DFT results

| Formula | Symmetry | Case | Functional | Remark | Result |
|---|---|---|---|---|---|
| sinoite (Si$_2$N$_2$O) | - | Zn$_{\mathrm{Si}}$, μ$_{tot}$(q = +1) = 3 μB, μ$_{tot}$(q = 0) = 2 μB, q = 0 in a metastable atomic configuration | HSE06 | the spin is unsure | total mass-weighted distortion ΔQ (+1/0) 1.22 amu^½ Å; largest atomic displacement between the +1 and 0 charge states 0.13 Å |
| C2H5SH adsorbed on bare Ti(0001) | - | coverage 0.84 per nm², reacted: split into C2H5S (on Ti) and H (on Ti), 1 S-H bond opened | rev-vdW-DF2 | the same calculation in r2SCAN+rVV10 missed its lab check; the program warned about an electronic state; other products may be lower | energy change on reactive adsorption of the gas-phase molecule (negative if exothermic) -4.14 eV |
| alpha-quartz SiO2 | P3221 | interstitial Si, charge +2, atom: Si with 4 O at 1.58 to 1.78 Å, part of the defect | r2SCAN | - | ground-state Bader charge of Si 3.21 e; change in Si Bader charge relative to the perfect crystal -0.02 e |
| near-interface H interstitial at coherently strained Al$_{0.25}$Ga$_{0.75}$N on GaN(0001) | - | 2.5 Å into the Al0.25Ga0.75N from interface 1, the Ga face, (0001), of GaN against Al0.25Ga0.75N, bonded to 1 N at charge +1, bonded to 3 Ga at charge -1 | HISS | one site in one model; one charge is only metastable; the same calculation in HSE06 missed its lab check | +1/0 CTL relative to the GaN VBM 4.16 eV |
| the gas-phase dissociative ionization e⁻ + InMe(NHMe) → In(NHMe)⁺ + CH3 + 2 e⁻ | - | - | B2GP-PLYP-D3(BJ)//ωB97X-D3(BJ) | not checked against measurements | thermodynamic energy threshold E$_{thr}$ at 0 K 7.97 eV |
| C2H2 adsorbed on Ru/Si-terminated CsCl-type RuSi(110) | - | - | RPBE//rev-vdW-DF2 | the same calculation in rev-vdW-DF2 missed its lab check | ΔE$_{ads}$ (negative for stable adsorption) -1.11 eV; formation energy with CH$_4$(g) and H$_2$(g) as reference states 3.42 eV |
| polar orthorhombic (Pca21) Hf0.5Zr0.5O2 with Sc on 6.25% of the cation sites and compensating vacancies on 1.56% of the O sites | - | (111) film at -3% biaxial strain, one quasi-random Hf15Zr15Sc2O63 cell | r²SCAN+rVV10 | - | effective CN of O 3.4; average bond length l$_{av}$ of O 2.113 Å |
| In-Ga-Zn oxide (amorphous, 3:1:2 metal atomic ratio) | - | Ga atom (bonded to 4 O; 3.41 Å from the defect) at an O vacancy holding one H (charge +1; as H on metal; the missing O was bonded to 2 In and 1 Ga; nearest metals Ga at 1.8 Å, In at 2.2 Å, In at 2.4 Å, Ga at 3.4 Å and Zn at 3.5 Å) | r2SCAN | not checked against measurements; a learned potential made the glass; without the cell's charged background, about 0.2 eV higher per unit of positive charge; with the core hole its sign may differ | initial-state contribution to the Ga 1s binding energy shift from the average over Ga atoms in the defect-free film -0.04 eV; ΔE$_B$(Ga 1s, initial state) with respect to the same site in the defect-free cell 0.02 eV |
| interstitial H at the coincidence interface of B20 CoSi(001) with two sheets of graphene | - | one solute atom per 0.77 nm², matched at 4:15 surface cells, rotated by 15°, graphene strained by 0.8% and -3% | rev-vdW-DF2 | the same calculation in r2SCAN missed its lab check; an idealized interface, with no sites tried inside the graphene; the interface was relaxed in a higher electronic state | Rice-Wang work-of-separation change ΔW$_{sep}$ per segregated atom ending up on the exposed graphene (positive if strengthening) 1.56 eV |
| the (112) twin boundary in monoclinic HfO2 | - | - | PBEsol | from thin grains and few k-points, so it can be tenths of an eV off; the two grains' band edges are offset, which narrows the gap; a lower structure may exist | highest occupied level relative to the bulk VBM -0.03 eV; lowest empty level relative to the bulk CBM 0.18 eV |
| electron attachment to an isolated La(OH)$_3$ molecule with dissociation into neutral La(OH)$_2$ and the OH⁻ anion | - | - | CCSD(T)//ωB97X-D3(BJ) | not checked against measurements | thermodynamic energy threshold E$_{thr}$ at 0 K 3.43 eV |
| the aqueous cleavage of the Si-N bond of Si(NH2)(OH)2-NH2 (a cluster model of silicon nitride) by water (helped by H3PO4) | - | 3 further explicit waters, etchant at 1 mol/L, associative path | ωB97M-V/SMD//B3LYP-D4 | this method missed its lab check; ωB97M-V's Si-N barriers are far below those from measured etch rates | in vacuo electronic energy contribution to the free energy of activation at 25 °C -28.2 kJ mol⁻¹; implicit-solvent correction to the activation free energy at 25 °C 72.1 kJ mol⁻¹; vibrational zero-point term in the activation Gibbs energy at T = 25 °C -11.8 kJ mol⁻¹; thermal enthalpy term in the activation free energy at 25 °C 1.0 kJ mol⁻¹; entropy term (-TΔS) of the free energy barrier at 25 °C -2.6 kJ mol⁻¹ |